Calculated properties

Q: What does r2SCAN give for TiNi6Cu (space group P4/mmm, No. 123)?
A: The calculated density is 8.70 g/cm^3, the energy relative to competing phases is 42 meV atom⁻¹, the cohesive energy is 4.75 eV atom⁻¹ and the electronic DOS g(EF) is 0.79 per eV per atom.

Task: estimate the r2SCAN result for Ni3Pd4 (space group C2/m, No. 12).
Answer: calculated density 10.73 g/cm^3, energy relative to competing phases 50 meV atom⁻¹, cohesive energy 4.30 eV atom⁻¹ and electronic DOS g(EF) 1.01 per eV per atom

Task: estimate the r2SCAN result for Ta2Cr3Al (space group R-3m).
Answer: calculated density 10.78 g/cm^3, energy relative to competing phases 75 meV atom⁻¹, cohesive energy 5.07 eV atom⁻¹ and electronic DOS g(EF) 0.56 per eV per atom

Q: What does r2SCAN give for Mg2RhSi (space group P6_3/mmc, No. 194)?
A: The calculated density is 4.47 g/cm^3, the energy relative to competing phases is -24 meV atom⁻¹, the cohesive energy is 3.97 eV atom⁻¹ and the electronic DOS g(EF) is 0.19 per eV per atom.

Task: estimate the r2SCAN+rVV10 result for CuIn2AsTe2 (space group Cc, No. 9).
Answer: calculated density 5.88 g/cm^3, energy relative to competing phases 15 meV atom⁻¹ and cohesive energy 3.24 eV atom⁻¹

Task: estimate the r2SCAN result for K2AuP (space group Cmcm, No. 63).
Answer: calculated density 4.54 g/cm^3, energy relative to competing phases -60 meV atom⁻¹ and cohesive energy 2.73 eV atom⁻¹

Q: What does r2SCAN+rVV10 give for Mg2Ga2S5 (space group P-3m1)?
A: The calculated density is 3.22 g/cm^3, the energy relative to competing phases is 8 meV atom⁻¹ and the cohesive energy is 4.00 eV atom⁻¹.

Task: estimate the r2SCAN+rVV10 result for Y3Pd3Sb4 (space group I-43d, No. 220).
Answer: calculated density 7.71 g/cm^3, energy relative to competing phases 95 meV atom⁻¹, cohesive energy 4.78 eV atom⁻¹ and electronic DOS g(EF) 0.66 per eV per atom

Q: What does r2SCAN give for zinc blende indium arsenide?
A: The calculated density is 5.53 g/cm^3, the energy relative to competing phases is -309 meV atom⁻¹ and the cohesive energy is 3.02 eV atom⁻¹.
As measured, InAs (F-43m) has a density of 5.667 g/cm³ (cubic, 300 K) and a cohesive energy of 2.85 eV per atom (zinc blende).

Q: What does r2SCAN give for Ti5VC3 (space group C2/m, No. 12)?
A: The calculated density is 4.72 g/cm^3, the energy relative to competing phases is 69 meV atom⁻¹, the cohesive energy is 6.35 eV atom⁻¹ and the electronic DOS g(EF) is 0.51 per eV per atom.

Task: estimate the r2SCAN result for ScHf2N3 (space group C2/m, No. 12).
Answer: calculated density 10.71 g/cm^3, energy relative to competing phases 0 meV atom⁻¹, cohesive energy 7.27 eV atom⁻¹ and electronic DOS g(EF) 0.23 per eV per atom

Task: estimate the r2SCAN+rVV10 result for GeCl4 (germanium tetrachloride) (space group P2_1/c, No. 14).
Answer: calculated density 2.53 g/cm^3, energy relative to competing phases -337 meV atom⁻¹ and cohesive energy 3.02 eV atom⁻¹

Q: What does r2SCAN give for Li3VS4 (space group P-43m, No. 215)?
A: The calculated density is 1.59 g/cm^3, the energy relative to competing phases is -6 meV atom⁻¹ and the cohesive energy is 3.91 eV atom⁻¹.

Q: What does r2SCAN give for zircon-type erbium orthovanadate?
A: The calculated density is 6.03 g/cm^3 and the energy relative to competing phases is -160 meV atom⁻¹.

Task: estimate the r2SCAN+U result for Sr2MnSbO6 (space group I4/m, No. 87).
Answer: calculated density 5.95 g/cm^3 and energy relative to competing phases -23 meV atom⁻¹

Q: What does r2SCAN give for SrAuGa (space group Imm2, No. 44)?
A: The calculated density is 8.21 g/cm^3, the energy relative to competing phases is -19 meV atom⁻¹, the cohesive energy is 3.41 eV atom⁻¹ and the electronic DOS g(EF) is 0.49 per eV per atom.

Task: estimate the r2SCAN result for Mg2Ir2Ge (space group Immm, No. 71).
Answer: calculated density 9.86 g/cm^3, energy relative to competing phases 9 meV atom⁻¹, cohesive energy 4.78 eV atom⁻¹ and electronic DOS g(EF) 0.38 per eV per atom

Q: What does r2SCAN give for CaGaGe (space group P6_3/mmc, No. 194)?
A: The calculated density is 4.56 g/cm^3, the energy relative to competing phases is -23 meV atom⁻¹, the cohesive energy is 3.56 eV atom⁻¹ and the electronic DOS g(EF) is 0.24 per eV per atom.

Task: estimate the r2SCAN result for HfSnO4 (space group Cmmm, No. 65).
Answer: calculated density 8.14 g/cm^3 and energy relative to competing phases 26 meV atom⁻¹

Task: estimate the r2SCAN+rVV10 result for Ge3Te4 (space group Fd-3m, No. 227).
Answer: calculated density 5.71 g/cm^3, energy relative to competing phases 117 meV atom⁻¹, cohesive energy 3.11 eV atom⁻¹ and electronic DOS g(EF) 0.29 per eV per atom

Q: What does r2SCAN give for NaBC4N4 (sodium tetracyanoborate) (space group Fd-3m, No. 227)?
A: The calculated density is 1.12 g/cm^3, the energy relative to competing phases is 437 meV atom⁻¹ and the cohesive energy is 5.68 eV atom⁻¹.
In the lab, it shows a density of 1.15 g/cm³ (cubic, single crystal, calculated from X-ray cell).

Task: estimate the r2SCAN result for HfCrB4 (space group P6/mmm, No. 191).
Answer: calculated density 8.54 g/cm^3, energy relative to competing phases 34 meV atom⁻¹, cohesive energy 6.44 eV atom⁻¹ and electronic DOS g(EF) 0.21 per eV per atom

Q: What does r2SCAN give for Zr8C5 (space group R-3m, No. 166)?
A: The calculated density is 6.27 g/cm^3, the energy relative to competing phases is 26 meV atom⁻¹, the cohesive energy is 7.26 eV atom⁻¹ and the electronic DOS g(EF) is 0.30 per eV per atom.

Task: estimate the r2SCAN result for ScHf5Si4 (space group Amm2, No. 38).
Answer: calculated density 9.63 g/cm^3, cohesive energy 6.30 eV atom⁻¹ and electronic DOS g(EF) 0.74 per eV per atom